Calculated properties

- amorphous Ga2O3 (a-Ga2O3), O atom (bonded to 3 Ga at 1.87 to 2.08 Å), defect-free, quenched sample 4: r²SCAN with semicore states (remark: such values missed their lab check; a learned potential made the glass; the sign means little, as η is near 1) ¹⁷O NMR quadrupolar coupling parameter C_Q -4.40 MHz
- amorphous InGaZnO4 (a-InGaZnO4), O atom (bonded to 1 In and 2 Ga; 2.67 Å from the defect) at an O vacancy (charge 0; the missing O was bonded to 1 In, 1 Ga and 1 Zn; nearest metals Zn at 1.7 Å, Ga at 1.7 Å, In at 2.5 Å, Ga at 2.6 Å and In at 2.9 Å): r2SCAN (remark: such values missed their lab check; a learned potential made the glass; includes a lasting rearrangement of the glass) ¹⁷O NMR quadrupolar coupling parameter C_Q 4.21 MHz, quadrupolar asymmetry 0.17
- a-InGaZnO (In:Ga:Zn = 1:1:2), O atom (bonded to 2 Ga and 1 Zn; 2.99 Å from the defect) at interstitial H (charge +1; as a hydroxyl; nearest metals Zn at 2.3 Å, Ga at 2.4 Å, Ga at 2.7 Å, Zn at 2.9 Å and Zn at 3.1 Å): HSE06 on r²SCAN geometries (remark: such values missed their lab check; a learned potential made the glass; includes a lasting rearrangement of the glass) ¹⁷O NMR quadrupolar coupling parameter C_Q 4.97 MHz
- a-InGaZnO (In:Ga:Zn = 2:2:1), O atom (bonded to 1 In and 2 Ga at 1.83 to 2.14 Å), defect-free, quenched sample 7: HSE06 on r²SCAN geometries (remark: such values missed their lab check; a learned potential made the glass; the sign means little, as η is near 1) ¹⁷O NMR quadrupolar coupling parameter C_Q -5.24 MHz
- a-InGaZnO (In:Ga:Zn = 3:2:1), O atom (bonded to 2 In and 2 Ga; 2.64 Å from the defect) at interstitial H (charge -1; as a hydroxyl; nearest metals Zn at 2.3 Å, Ga at 2.5 Å, In at 2.7 Å, In at 2.7 Å and In at 2.7 Å): r2SCAN (remark: such values missed their lab check; a learned potential made the glass; it may ionize in a larger cell; metals trap two of the electrons, and in HSE06 such forms are almost never as stable as charge +1; includes a lasting rearrangement of the glass; the sign means little, as η is near 1) ¹⁷O NMR quadrupolar coupling parameter C_Q 2.76 MHz, quadrupolar asymmetry 0.99
- amorphous InGaO_x (In/Ga = 3/1), O atom (bonded to 2 In and 2 Ga; to 1 In and 2 Ga without the defect; 3.50 Å from the defect) at an O vacancy (charge +2; the missing O was bonded to 1 In and 2 Ga; nearest metals Ga at 2.0 Å, Ga at 2.1 Å, In at 2.2 Å, Ga at 3.2 Å and In at 3.2 Å): HSE06 on r²SCAN geometries (remark: such values missed their lab check; a learned potential made the glass) ¹⁷O NMR quadrupolar coupling parameter C_Q -2.77 MHz
- amorphous In-Ga-Zn oxide (In:Ga:Zn = 5:1:3), O atom (bonded to 3 In and 1 Zn at 1.92 to 2.27 Å), defect-free, quenched sample 1: r2SCAN (remark: such values missed their lab check; a learned potential made the glass; the sign means little, as η is near 1) ¹⁷O NMR quadrupolar coupling parameter C_Q 1.46 MHz, quadrupolar asymmetry 0.91
- a-InGaZnO (In:Ga:Zn = 2:1:1), O atom (bonded to 2 In, 1 Ga and 1 Zn; 3.29 Å from the defect) at interstitial H (charge +1; as a hydroxyl; nearest metals In at 2.6 Å, Ga at 2.6 Å, In at 2.7 Å, Ga at 2.8 Å and In at 2.8 Å): LAK on r²SCAN geometries (remark: such values missed their lab check; a learned potential made the glass) ¹⁷O NMR quadrupolar coupling parameter C_Q 2.39 MHz
- a-InGaZnO (In:Ga:Zn = 1:2:1), O atom (bonded to 3 Ga; 2.56 Å from the defect) at interstitial H (charge +1; as a hydroxyl; nearest metals Ga at 2.4 Å, Ga at 2.4 Å, Ga at 2.7 Å, Ga at 2.8 Å and Ga at 3.2 Å): HSE06 on r²SCAN geometries (remark: such values missed their lab check; a learned potential made the glass; includes a lasting rearrangement of the glass) ¹⁷O NMR quadrupolar coupling parameter C_Q 5.02 MHz
- amorphous In-Ga-Zn oxide (In:Ga:Zn = 1:4:1), O atom (bonded to 3 Ga and 1 Zn; to 2 Ga and 2 Zn without the defect; 3.97 Å from the defect) at an O vacancy holding one H (charge -1; as H on metal; the missing O was bonded to 3 Ga; nearest metals Ga at 1.8 Å, Ga at 2.0 Å, Ga at 2.3 Å, In at 2.8 Å and Ga at 2.9 Å): HSE06 on r²SCAN geometries (remark: such values missed their lab check; a learned potential made the glass; metals trap two of the electrons, and in HSE06 such forms are almost never as stable as charge +1; includes a lasting rearrangement of the glass) ¹⁷O NMR quadrupolar coupling parameter C_Q -3.51 MHz
- amorphous InGaO_x (In/Ga = 1/5), O atom (bonded to 3 In and 1 Ga; 3.05 Å from the defect) at interstitial H (charge -1; as H on metal; nearest metals Ga at 1.6 Å, In at 2.5 Å, Ga at 3.0 Å, Ga at 3.2 Å and Ga at 3.5 Å): HSE06 on r²SCAN geometries (remark: such values missed their lab check; a learned potential made the glass; usually not the lowest form at this charge) ¹⁷O NMR quadrupolar coupling parameter C_Q 2.53 MHz
- a-InGaZnO (In:Ga:Zn = 3:1:2), O atom (bonded to 3 In and 1 Zn; 3.05 Å from the defect) at an O vacancy (charge 0; the missing O was bonded to 2 In and 1 Ga; nearest metals In at 1.7 Å, In at 2.3 Å, Ga at 2.4 Å, Ga at 3.1 Å and Zn at 3.5 Å): r2SCAN (remark: such values missed their lab check; a learned potential made the glass; it may ionize in a larger cell) ¹⁷O NMR quadrupolar coupling parameter C_Q -2.56 MHz, quadrupolar asymmetry 0.28
- amorphous InZnO_x (In/Zn = 1/1), O atom (bonded to 3 In and 1 Zn; 3.21 Å from the defect) at an O vacancy (charge +2; the missing O was bonded to 4 In; nearest metals In at 2.1 Å, In at 2.3 Å, In at 2.3 Å, In at 2.6 Å and Zn at 3.0 Å): LAK on r²SCAN geometries (remark: such values missed their lab check; a learned potential made the glass; the sign means little, as η is near 1) ¹⁷O NMR quadrupolar coupling parameter C_Q -1.73 MHz
- a-InGaZnO (In:Ga:Zn = 3:1:1), O atom (bonded to 3 In and 1 Zn; to 3 In without the defect; 2.22 Å from the defect) at an O vacancy holding one H (charge +1; as H on metal; the missing O was bonded to 1 In and 3 Zn; nearest metals Zn at 2.0 Å, Zn at 2.1 Å, Zn at 2.4 Å, In at 2.5 Å and In at 3.0 Å): HSE06 on r²SCAN geometries (remark: such values missed their lab check; a learned potential made the glass) ¹⁷O NMR quadrupolar coupling parameter C_Q 2.68 MHz
- a-InGaZnO (In:Ga:Zn = 2:1:2), O atom (bonded to 2 In, 1 Ga and 1 Zn; 2.80 Å from the defect) at an O vacancy (charge +2; the missing O was bonded to 1 In and 2 Ga; nearest metals Ga at 2.6 Å, In at 2.7 Å, Ga at 2.8 Å, Zn at 3.3 Å and Ga at 3.3 Å): r2SCAN (remark: such values missed their lab check; a learned potential made the glass) ¹⁷O NMR quadrupolar coupling parameter C_Q -2.47 MHz, quadrupolar asymmetry 0.64
- a-InGaZnO (In:Ga:Zn = 4:2:3), O atom (bonded to 2 In, 2 Ga and 1 Zn at 1.83 to 2.57 Å), defect-free, quenched sample 5: r2SCAN (remark: such values missed their lab check; a learned potential made the glass) ¹⁷O NMR quadrupolar coupling parameter C_Q -2.49 MHz, quadrupolar asymmetry 0.55
- amorphous In-Zn oxide (In:Zn = 1:3), O atom (bonded to 1 In and 2 Zn; to 1 In and 3 Zn without the defect; 3.06 Å from the defect) at an O vacancy holding one H (charge +1; as H on metal; the missing O was bonded to 3 In and 1 Zn; nearest metals Zn at 2.0 Å, In at 2.1 Å, In at 2.2 Å, In at 2.7 Å and Zn at 2.8 Å): r2SCAN (remark: such values missed their lab check; a learned potential made the glass) ¹⁷O NMR quadrupolar coupling parameter C_Q 4.63 MHz, quadrupolar asymmetry 0.31